Simulation summary

compound	symmetry	system	theory	remark	result
Rh2NiAl	Fm-3m	(110) surface, 10.4 Å film	HSE06	-	work function 4.57 eV
monoclinic Ta5Cu	C2/m, #12	-	PBEsol	without LO-TO splitting	highest phonon wavenumber at q = 0 (without LO–TO splitting) 184 cm-1